First-principles data

| Formula | Space group | Functional | Remark | Heat of formation [eV per atom] | experiment |
|---|---|---|---|---|---|
| Ge3N4 | I-43d, cubic | PBE+D3 | doubtful: it includes the strain energy of another functional's geometry | -0.03 | Ge3N4 (phase not stated): formation enthalpy = -65.3 kJ/mol (298 K) |
| TiZrHfN3 | P3m1, trigonal | DFT (LDA) | - | -2.38 | - |